Calculated properties

- ZnEt2 adsorbed on bare CoSi2(111), ending in a Si-Co-Si trilayer, coverage 0.91 per nm², reacted: split into ZnC2H5 (on Co and Si) and C2H5 (on Si), 1 Zn-C bond opened: vdW-DF2 (remark: not checked against measurements) reactive adsorption energy relative to the gas-phase molecule (negative = exothermic) -1.78 eV
- SiCl<sub>4</sub>/α-cristobalite SiO<sub>2</sub>(101) with 4.9 OCH<sub>3</sub> nm⁻², coverage 0.61 per nm², reacted: split into SiCl3 (on O) and CH3Cl (with CH3 from the surface, unbound), 1 Si-Cl bond opened: HSE06-D3//r2SCAN+rVV10 (remark: not checked against measurements; other products may be lower) reactive adsorption energy relative to the gas-phase molecule (negative = exothermic) -1.26 eV